Calculations on Cs3NpO4(OH)2·3H2O in C2/c with r²SCAN yield a stiffness matrix element C11 of 45.3 GPa, a stiffness matrix element C12 of 18.9 GPa, a stiffness matrix element C13 of 15.5 GPa, a stiffness matrix element C22 of 40.3 GPa, a stiffness matrix element C23 of 17.0 GPa and a stiffness matrix element C33 of 47.5 GPa.